Calculated properties

A Zn atom (bonded to 4 O; to 5 O without the defect; 2.36 Å from the defect) at an O vacancy (charge +2; the missing O was bonded to 2 In and 2 Zn; nearest metals In at 2.4 Å, Zn at 2.4 Å, In at 2.4 Å, Zn at 2.5 Å and Zn at 3.2 Å) in melt-quenched amorphous InGaZnO4 (quench rate 270 K/ps) was studied in r²SCAN (remark: not checked against measurements; a learned potential made the glass; without the cell's charged background, about 0.2 eV higher per unit of positive charge; with the core hole its sign may differ), where its initial-state Zn 1s core-level binding energy shift relative to the Zn average in the defect-free film equals -0.19 eV and its initial-state Zn 1s core-level binding energy shift relative to the same atom in the defect-free structure equals 0.18 eV.

Within r²SCAN, a Zn atom (bonded to 4 O; 3.98 Å from the defect) at an O vacancy (charge 0; the missing O was bonded to 2 Ga and 1 Zn; nearest metals Ga at 1.4 Å, Ga at 1.5 Å, Zn at 2.1 Å, Ga at 2.8 Å and Ga at 3.7 Å) in amorphous In-Ga-Zn oxide (In:Ga:Zn = 2:1:1) (remark: not checked against measurements; a learned potential made the glass; with the core hole its sign may differ) is found to have an initial-state Zn 1s core-level binding energy shift relative to the Zn average in the defect-free film of -0.25 eV and an initial-state Zn 1s core-level binding energy shift relative to the same atom in the defect-free structure of -0.02 eV.

A Zn atom (bonded to 4 O; 2.56 Å from the defect) at interstitial H (charge +1; as a hydroxyl; nearest metals Zn at 2.4 Å, Zn at 2.5 Å, Zn at 2.6 Å, Zn at 2.6 Å and Zn at 2.7 Å) in a-InZnO (In:Zn = 1:5) was studied in r²SCAN (remark: not checked against measurements; a learned potential made the glass; includes a lasting rearrangement of the glass; without the cell's charged background, about 0.2 eV higher per unit of positive charge; with the core hole its sign may differ), where its initial-state Zn 1s core-level binding energy shift relative to the Zn average in the defect-free film equals 0.02 eV and its initial-state Zn 1s core-level binding energy shift relative to the same atom in the defect-free structure equals 0.15 eV.

A Zn atom (bonded to 4 O; 3.97 Å from the defect) at an O vacancy holding one H (charge +1; as H on metal; the missing O was bonded to 1 Ga and 2 Zn; nearest metals Ga at 1.7 Å, Zn at 1.9 Å, Zn at 2.9 Å, Ga at 3.4 Å and Zn at 3.4 Å) in amorphous indium gallium zinc oxide with an atomic ratio of In:Ga:Zn = 1:1:4 was studied in r²SCAN (remark: not checked against measurements; a learned potential made the glass; without the cell's charged background, about 0.2 eV higher per unit of positive charge; with the core hole its sign may differ), where its initial-state Zn 1s core-level binding energy shift relative to the Zn average in the defect-free film equals -0.20 eV and its initial-state Zn 1s core-level binding energy shift relative to the same atom in the defect-free structure equals -0.01 eV.

A Zn atom (bonded to 5 O; 3.97 Å from the defect) at interstitial H (charge -1; as H on metal; nearest metals In at 2.0 Å, In at 2.0 Å, In at 2.3 Å, Zn at 3.0 Å and Zn at 3.0 Å) in amorphous indium gallium zinc oxide with an atomic ratio of In:Ga:Zn = 4:2:3 was studied in r²SCAN (remark: not checked against measurements; a learned potential made the glass; usually not the lowest form at this charge; includes a lasting rearrangement of the glass; without the cell's charged background, about 0.2 eV higher per unit of positive charge; with the core hole its sign may differ), where its initial-state Zn 1s core-level binding energy shift relative to the Zn average in the defect-free film equals -0.22 eV and its initial-state Zn 1s core-level binding energy shift relative to the same atom in the defect-free structure equals -0.08 eV.

Within r²SCAN, a Zn atom (bonded to 4 O; 2.62 Å from the defect) (the higher in shift of 2 such) at interstitial H (charge +1; as a hydroxyl; nearest metals Zn at 2.5 Å, Zn at 2.6 Å, Zn at 2.6 Å, Zn at 2.7 Å and Zn at 2.7 Å) in amorphous In-Zn oxide (In:Zn = 1:1) (remark: not checked against measurements; a learned potential made the glass; the structure isn't a minimum in HSE06; includes a lasting rearrangement of the glass; without the cell's charged background, about 0.2 eV higher per unit of positive charge; with the core hole its sign may differ) is found to have an initial-state Zn 1s core-level binding energy shift relative to the Zn average in the defect-free film of 0.42 eV and an initial-state Zn 1s core-level binding energy shift relative to the same atom in the defect-free structure of 0.23 eV.

Within r²SCAN, a Zn atom (bonded to 4 O; 3.79 Å from the defect) at an O vacancy holding two H (charge +2; as one H on metal and a hydroxyl; the missing O was bonded to 3 In and 1 Ga; nearest metals Ga at 1.8 Å, In at 2.3 Å, In at 2.5 Å, In at 2.5 Å and Ga at 3.6 Å) in amorphous indium gallium zinc oxide with an atomic ratio of In:Ga:Zn = 2:1:2 (remark: not checked against measurements; a learned potential made the glass; without the cell's charged background, about 0.2 eV higher per unit of positive charge; with the core hole its sign may differ) is found to have an initial-state Zn 1s core-level binding energy shift relative to the Zn average in the defect-free film of 0.61 eV and an initial-state Zn 1s core-level binding energy shift relative to the same atom in the defect-free structure of 0.36 eV.

Within r²SCAN, a Zn atom (bonded to 4 O; 3.65 Å from the defect) at an O vacancy holding one H (charge +1; as H on metal; the missing O was bonded to 2 Ga and 2 Zn; nearest metals Zn at 1.8 Å, Zn at 2.0 Å, Ga at 2.5 Å, Zn at 3.0 Å and Ga at 3.0 Å) in a-GaZnO (Ga:Zn = 1:1) (remark: not checked against measurements; a learned potential made the glass; without the cell's charged background, about 0.2 eV higher per unit of positive charge; with the core hole its sign may differ) is found to have an initial-state Zn 1s core-level binding energy shift relative to the Zn average in the defect-free film of 0.14 eV and an initial-state Zn 1s core-level binding energy shift relative to the same atom in the defect-free structure of 0.10 eV.

Within r²SCAN, a Zn atom (bonded to 4 O; 3.96 Å from the defect) at interstitial H (charge +1; as a hydroxyl; nearest metals Ga at 2.4 Å, Zn at 2.5 Å, Zn at 2.6 Å, Zn at 2.8 Å and Ga at 2.9 Å) in amorphous indium gallium zinc oxide with an atomic ratio of In:Ga:Zn = 1:1:2 (remark: not checked against measurements; a learned potential made the glass; without the cell's charged background, about 0.2 eV higher per unit of positive charge; with the core hole its sign may differ) is found to have an initial-state Zn 1s core-level binding energy shift relative to the Zn average in the defect-free film of 0.16 eV and an initial-state Zn 1s core-level binding energy shift relative to the same atom in the defect-free structure of -0.03 eV.

Within r²SCAN, a Zn atom (bonded to 5 O; 3.43 Å from the defect) at interstitial H (charge +1; as a hydroxyl; nearest metals Ga at 2.4 Å, In at 2.4 Å, Zn at 2.5 Å, Ga at 2.6 Å and Ga at 2.9 Å) in amorphous indium gallium zinc oxide with an atomic ratio of In:Ga:Zn = 2:3:1 (remark: not checked against measurements; a learned potential made the glass; without the cell's charged background, about 0.2 eV higher per unit of positive charge; with the core hole its sign may differ) is found to have an initial-state Zn 1s core-level binding energy shift relative to the Zn average in the defect-free film of 0.62 eV and an initial-state Zn 1s core-level binding energy shift relative to the same atom in the defect-free structure of 0.03 eV.

A Zn atom (bonded to 2 O and 1 H; to 3 O without the defect; 1.51 Å from the defect) at an O vacancy holding one H (charge -1; as H on metal; the missing O was bonded to 1 In, 1 Ga and 1 Zn; nearest metals Zn at 1.5 Å, Ga at 1.6 Å, In at 2.4 Å, Ga at 3.1 Å and Zn at 3.3 Å) in amorphous indium gallium zinc oxide with an atomic ratio of In:Ga:Zn = 1:3:2 was studied in r²SCAN (remark: not checked against measurements; a learned potential made the glass; the structure isn't a minimum in HSE06; metals trap two of the electrons, and in HSE06 such forms are almost never as stable as charge +1; without the cell's charged background, about 0.2 eV higher per unit of positive charge; with the core hole its sign may differ), where its initial-state Zn 1s core-level binding energy shift relative to the Zn average in the defect-free film equals 1.03 eV and its initial-state Zn 1s core-level binding energy shift relative to the same atom in the defect-free structure equals 0.37 eV.

A Zn atom (bonded to 5 O; 3.44 Å from the defect) at an O vacancy (charge 0; the missing O was bonded to 2 Ga and 1 Zn; nearest metals Ga at 1.5 Å, Ga at 1.6 Å, Zn at 2.1 Å, Zn at 3.4 Å and Ga at 3.5 Å) in amorphous indium gallium zinc oxide with an atomic ratio of In:Ga:Zn = 1:2:1 was studied in r²SCAN (remark: not checked against measurements; a learned potential made the glass; with the core hole its sign may differ), where its initial-state Zn 1s core-level binding energy shift relative to the Zn average in the defect-free film equals -0.20 eV and its initial-state Zn 1s core-level binding energy shift relative to the same atom in the defect-free structure equals -0.02 eV.